Calculated properties

Pb3Ga4Al6HfO20 [C2/m] | r²SCAN | volumetric mass density: 6.02 g cm⁻³ | E_compound − E_competing phases: 31 meV atom⁻¹ | energy of cohesion: 5.67 eV/atom
NaLiGa2Te4 [I-4] | r2SCAN+rVV10 | volumetric mass density: 4.46 g cm⁻³ | E_compound − E_competing phases: 31 meV atom⁻¹ | energy of cohesion: 3.04 eV/atom
SrTaS3 [Pnma, orthorhombic] | r²SCAN | volumetric mass density: 5.70 g cm⁻³ | E_compound − E_competing phases: 104 meV atom⁻¹ | energy of cohesion: 5.36 eV/atom | D(E_F): 0.19 per eV per atom
BaSr2Nb4O8Te [P21/m, monoclinic] | PBEsol | volumetric mass density: 6.20 g cm⁻³ | E_compound − E_competing phases: 43 meV atom⁻¹
AcTa2O6 [Pmma, orthorhombic] | r2SCAN+rVV10 | volumetric mass density: 8.91 g cm⁻³ | energy of cohesion: 7.47 eV/atom | D(E_F): 0.218 per eV per atom
YMg2Zr5CN7 [I4mm, tetragonal] | r²SCAN | volumetric mass density: 6.01 g cm⁻³ | E_compound − E_competing phases: 33 meV atom⁻¹ | energy of cohesion: 6.48 eV/atom | D(E_F): 0.13 per eV per atom
Si3O6S [Cm, monoclinic], no spin | r2SCAN+rVV10 | volumetric mass density: 2.08 g cm⁻³ | energy of cohesion: 6.13 eV/atom
SrTa4O8 [Pmm2, orthorhombic] | r²SCAN | volumetric mass density: 9.59 g cm⁻³ | E_compound − E_competing phases: 22 meV atom⁻¹ | energy of cohesion: 7.27 eV/atom | D(E_F): 0.13 per eV per atom
Dy2CdGe2 [P4/mbm] | PBEsol | volumetric mass density: 9.03 g cm⁻³ | D(E_F): 0.32 per eV per atom
LiBiTe2 [Fdd2, orthorhombic] | r2SCAN+rVV10 | volumetric mass density: 6.53 g cm⁻³ | E_compound − E_competing phases: 43 meV atom⁻¹ | energy of cohesion: 2.86 eV/atom
Gd2Si2O7 [C2/m, monoclinic] | r²SCAN | volumetric mass density: 5.41 g cm⁻³ | E_compound − E_competing phases: 9 meV atom⁻¹ | energy of cohesion: 6.82 eV/atom; vs experiment: Gd2Si2O7 (Pna21): density = 5.46 g/cm³ (X-ray density)
Sc3Te2Se [R-3m, rhombohedral] | r²SCAN | volumetric mass density: 5.52 g cm⁻³ | E_compound − E_competing phases: 13 meV atom⁻¹ | energy of cohesion: 4.70 eV/atom | D(E_F): 0.81 per eV per atom
LaTiRuO6 [P6322] | r2SCAN+U | volumetric mass density: 5.34 g cm⁻³ | E_compound − E_competing phases: -16 meV atom⁻¹
MgAl2Te4 [Pmm2, orthorhombic] | r2SCAN+rVV10 | volumetric mass density: 4.32 g cm⁻³ | E_compound − E_competing phases: 58 meV atom⁻¹ | energy of cohesion: 3.39 eV/atom
Sc3Sb2S [P-3m1, trigonal] | r²SCAN | volumetric mass density: 5.01 g cm⁻³ | E_compound − E_competing phases: 63 meV atom⁻¹ | energy of cohesion: 4.75 eV/atom | D(E_F): 0.32 per eV per atom
InGa3Se4 [P63mc, hexagonal] | r2SCAN+rVV10 | volumetric mass density: 5.17 g cm⁻³ | E_compound − E_competing phases: 19 meV atom⁻¹ | energy of cohesion: 3.47 eV/atom